Simulation summary

LDA (VWN) gives Sc6RuTeSe (P-6, #174) a density of electronic states g(E) within roughly 0.4 eV on either side of the Fermi level of 1.022 states/eV per atom.
DFT (r2SCAN) gives Se substituting for I (5-fold site) in Cs3LaI6 (P42/m) (1 in 24) an energy of substitution of 2.05 eV.
When bulk ZnTa2O6 (Pbcn) is measured, the band gap is 4.36 eV. DFT (r2SCAN) gives the (001) surface of ZnTa2O6 (P42/mnm) (9.2 Å film) a computed minimum direct energy gap of 3.383 eV.
r²SCAN+rVV10+SOC gives zirconium-site sodium (Na(Zr)) in ZrTiSn (P4/nmm, #129) (substitution level 1/8) a density of electronic states g(E) within roughly 0.4 eV on either side of the Fermi level of 0.910 states/eV per atom.
hybrid DFT (HSE06) predicts that a (11-20) film of Pd2AsTe (about 8 Å thick, with Se for the outermost Te) has a computed energy gap of 0.00 eV.
DFT (r2SCAN) gives a (10-10) thin film of FePt2 (~13 Å thick, outermost Fe replaced by Cr) a net magnetization of 1.36 Bohr magnetons per atom.
DFT (PBEsol) gives CuCd2AlS4 (I-4) a m_h* (harmonic average over directions) of 0.448 m₀, a polycrystalline shear modulus in the Voigt-Reuss-Hill approximation of 24.71 GPa, an isotropic Young's modulus in the Voigt–Reuss–Hill (VRH) scheme of 66.72 GPa, a C11 of 95.95 GPa, a C12 of 65.09 GPa and a C13 of 63.85 GPa.
DFT (LDA) predicts that the neutral nitrogen interstitial (N(i)) in IrCu2Al3 (P4/mmm, #123) (cell size N_atoms = 24) has a density of electronic states g(E) within roughly 0.4 eV on either side of the Fermi level of 0.283 states/eV per atom.
DFT (r2SCAN) gives the (110) surface of WCr8 (I4/mmm) (12.1 Å film) an electron work function of 4.84 eV.
DFT (PBEsol) predicts that the neutral hydrogen interstitial (H(i)) in TiCo2Pt (P4_2/mmc, #131) (cell size N_atoms = 32) (remark: doubtful) has a net magnetic moment of the simulation cell (spin only) of 0.000 μ_B and a maximum local spin moment of 0.000 μ_B.
DFT (LDA) gives Ti2VC3 (100) (I4/mmm, #139) (film thickness 9.0 Å) a density of electronic states g(E) within roughly 0.2 eV on either side of the Fermi level of 0.461 states/eV per atom.
MEAM (force field) predicts that PdNi3 (R-3m) (remark: without LO-TO splitting) has an ω_max(Γ) of 286 cm-1.
WC predicts that SrBiF5 (010) (C2/c, #15) (film thickness 8.0 Å) (remark: doubtful: it includes the strain energy of another functional's geometry) has a surface formation energy of 0.53 J m⁻².
PET-OMAD-S+D3(BJ) (machine-learned potential) gives a sheet of Al2Se5 (C2/m) (4 layers) a cleavage energy E_cl of 0.53 J m⁻².
DFT (PBEsol) predicts that Ti12NiAl3 (P4/mmm, #123) has a density of electronic states g(E) within roughly 0.4 eV on either side of the Fermi level of 1.225 states/eV per atom.
DFT (r2SCAN) predicts that InScO3 (R3m) has a cell volume per atom of 12.9 Å3/atom.